First-principles data

| compound | space group | case | functional | remark | result |
|---|---|---|---|---|---|
| cubic Mo3Zn2N (001) surface | P4_132, #213 | 10.1 Å film | vdW-DF-C09 | - | work function 4.11 eV |
| CdMgHg2S3Se | Pm | - | r2SCAN meta-GGA | - | mean electron mass 0.09 m_e |
| monoclinic HfO2 (010) surface | C2/m, #12 | 11.8 Å film | GGA-PBEsol | - | ionization energy 6.52 eV |
| BaSrNb4O12 | P2/m | - | SevenNet-0 (machine-learned potential) | - | elastic Debye temperature 412.1 K |
| Sr2AgCu3P4 | P-4m2 | neutral Ag interstitial, 30-atom cell, from the pure elements | DFT-LDA | doubtful: it includes the strain energy of another functional's geometry | defect formation energy 1.41 eV |
| tetragonal Sc3CoIn2 | P4/mmm, #123 | - | r2SCAN meta-GGA | - | density of states within about 0.2 eV of the Fermi level 0.305 states/eV per atom; spin polarisation near the Fermi level 10.25 %; largest spin moment on one atom 1.601 μB |
| orthorhombic MoNiP | Pnma, #62 | - | GGA-PBEsol | without LO-TO splitting | top optical phonon 407 cm-1 |
| BaScAuS3 | Cmcm | - | r2SCAN meta-GGA | - | energy of formation -1.71 eV/atom |
| trigonal Ca2TeCl2 (11-20) surface | P-3m1, #164 | 9.0 Å film | DFT-LDA | - | computed band gap 2.57 eV |
| tetragonal HfPdCu (110) surface | I4mm, #107 | 14.3 Å film | GGA-PBEsol | - | surface energy 1.77 J/m2 |
| tetragonal Pt4Pd5Zn4 (110) surface | I4/m, #87 | 13.7 Å film | GGA-PBEsol | - | work function 5.06 eV |
| hexagonal Au2Ga2Sb | P6_3/mmc, #194 | - | HISS | - | density of states within about 0.4 eV of the Fermi level 0.305 states/eV per atom |